Relaxed structures from a DFT study of NH2 adsorbed on Ir(111) precovered with 1.9 hfac per nm²

They can include metastable forms and reference structures, such as a clean host or a free molecule. Learned potentials proposed many of the starting structures, and made any amorphous part.

A slab (C15F18H3Ir150O6), relaxed in rev-vdW-DF2 with the first 100 atoms held:
192
Lattice="13.643 0 0 -6.8215 11.8152 0 0 0 30" pbc="T T F"
Ir 1.364 0.788 6
Ir 4.093 0.788 6
Ir 6.821 0.788 6
Ir 9.55 0.788 6
Ir 12.279 0.788 6
Ir 0 3.151 6
Ir 2.729 3.151 6
Ir 5.457 3.151 6
Ir 8.186 3.151 6
Ir 10.914 3.151 6
Ir -1.364 5.514 6
Ir 1.364 5.514 6
Ir 4.093 5.514 6
Ir 6.822 5.514 6
Ir 9.55 5.514 6
Ir -2.729 7.877 6
Ir 0 7.877 6
Ir 2.729 7.877 6
Ir 5.457 7.877 6
Ir 8.186 7.877 6
Ir -4.093 10.24 6
Ir -1.364 10.24 6
Ir 1.364 10.24 6
Ir 4.093 10.24 6
Ir 6.822 10.24 6
Ir 0 0 8.228
Ir 2.729 0 8.228
Ir 5.457 0 8.228
Ir 8.186 0 8.228
Ir 10.914 0 8.228
Ir -1.364 2.363 8.228
Ir 1.364 2.363 8.228
Ir 4.093 2.363 8.228
Ir 6.822 2.363 8.228
Ir 9.55 2.363 8.228
Ir -2.729 4.726 8.228
Ir 0 4.726 8.228
Ir 2.729 4.726 8.228
Ir 5.457 4.726 8.228
Ir 8.186 4.726 8.228
Ir -4.093 7.089 8.228
Ir -1.364 7.089 8.228
Ir 1.364 7.089 8.228
Ir 4.093 7.089 8.228
Ir 6.821 7.089 8.228
Ir -5.457 9.452 8.228
Ir -2.729 9.452 8.228
Ir 0 9.452 8.228
Ir 2.729 9.452 8.228
Ir 5.457 9.452 8.228
Ir 0 1.575 10.456
Ir 2.729 1.575 10.456
Ir 5.457 1.575 10.456
Ir 8.186 1.575 10.456
Ir 10.914 1.575 10.456
Ir -1.364 3.938 10.456
Ir 1.364 3.938 10.456
Ir 4.093 3.938 10.456
Ir 6.822 3.938 10.456
Ir 9.55 3.938 10.456
Ir -2.729 6.301 10.456
Ir 0 6.301 10.456
Ir 2.729 6.301 10.456
Ir 5.457 6.301 10.456
Ir 8.186 6.301 10.456
Ir -4.093 8.665 10.456
Ir -1.364 8.665 10.456
Ir 1.364 8.665 10.456
Ir 4.093 8.665 10.456
Ir 6.821 8.665 10.456
Ir -5.457 11.027 10.456
Ir -2.729 11.027 10.456
Ir 0 11.027 10.456
Ir 2.729 11.027 10.456
Ir 5.457 11.027 10.456
Ir 1.364 0.788 12.684
Ir 4.093 0.788 12.684
Ir 6.821 0.788 12.684
Ir 9.55 0.788 12.684
Ir 12.279 0.788 12.684
Ir 0 3.151 12.684
Ir 2.729 3.151 12.684
Ir 5.457 3.151 12.684
Ir 8.186 3.151 12.684
Ir 10.914 3.151 12.684
Ir -1.364 5.514 12.684
Ir 1.364 5.514 12.684
Ir 4.093 5.514 12.684
Ir 6.822 5.514 12.684
Ir 9.55 5.514 12.684
Ir -2.729 7.877 12.684
Ir 0 7.877 12.684
Ir 2.729 7.877 12.684
Ir 5.457 7.877 12.684
Ir 8.186 7.877 12.684
Ir -4.093 10.24 12.684
Ir -1.364 10.24 12.684
Ir 1.364 10.24 12.684
Ir 4.093 10.24 12.684
Ir 6.822 10.24 12.684
Ir 2.735 0.017 14.89
Ir 8.192 0.006 14.89
Ir -1.36 2.383 14.926
Ir 1.379 2.372 14.912
Ir 4.092 2.37 14.911
Ir 6.804 2.35 14.915
Ir 9.55 2.372 14.905
Ir -0.005 4.711 14.926
Ir 2.727 4.728 14.909
Ir 5.441 4.724 14.911
Ir 8.182 4.72 14.905
Ir 10.9 4.721 14.905
Ir -1.379 7.073 14.884
Ir 1.369 7.109 14.925
Ir 4.099 7.123 14.911
Ir 6.823 7.075 14.916
Ir 9.541 7.066 14.912
Ir -0.002 9.448 14.882
Ir -5.458 9.452 14.898
Ir -2.731 9.451 14.88
Ir 2.741 9.459 14.898
Ir 5.452 9.455 14.905
Ir 4.121 11.809 14.906
Ir 6.815 11.813 14.921
Ir 5.486 0 14.959
Ir 0.004 6.321 17.044
Ir 5.479 1.538 17.134
Ir 0.023 1.562 17.07
Ir 8.185 1.59 17.064
Ir 10.911 1.581 17.067
Ir -1.349 3.935 17.122
Ir 1.356 3.932 17.117
Ir 6.796 3.927 17.056
Ir 2.737 6.323 17.058
Ir 5.443 6.31 17.07
Ir 8.171 6.32 17.126
Ir -1.411 8.643 17.056
Ir 1.306 8.627 17.091
Ir -4.095 8.666 17.072
Ir 6.842 8.663 17.052
Ir -5.436 11.021 17.076
Ir -2.753 10.98 17.058
Ir 0.005 10.973 17.122
Ir 5.465 11.049 17.135
Ir 2.724 11.091 17.092
Ir 2.749 1.552 17.18
Ir 9.518 3.917 17.177
Ir 4.094 3.977 17.189
Ir -2.716 6.286 17.172
Ir 4.085 8.676 17.322
O 1.002 9.848 18.824
O -1.456 4.525 19.041
C 2.299 10.416 19.024
O 4.917 1.389 19.059
C 3.634 1.883 19.11
C -2.549 5.365 19.106
O 5.319 10.677 19.129
O 1.456 4.169 19.184
O 8.015 6.043 19.206
C 3.752 3.441 19.252
C 9.839 4.459 19.251
C 3.286 9.299 19.252
C 4.712 9.497 19.313
C 8.611 5.064 19.722
H 10.108 3.568 19.835
C 2.574 4.118 19.756
H 2.892 8.443 19.812
H 4.64 3.662 19.859
F 7.939 0.416 20.046
F 6.814 8.572 19.98
F -1.154 7.031 20.124
C 2.191 11.421 20.187
F -3.84 11.664 20.199
F 10.107 0.387 20.301
C 2.908 1.191 20.285
C -2.308 6.343 20.276
F 5.042 7.325 20.304
C 5.495 8.599 20.283
F 1.599 1.536 20.351
F -3.314 7.241 20.406
F 2.228 6.167 20.893
F 7.969 3.139 20.963
C 7.935 4.489 20.99
C 2.578 4.873 21.108
F 6.652 4.877 21.078
F -2.221 5.661 21.444
F 2.043 10.753 21.36
F 3.477 1.56 21.463
F 5.377 9.096 21.534
F 3.785 4.858 21.695
F 1.681 4.328 21.945
F 8.589 4.909 22.092
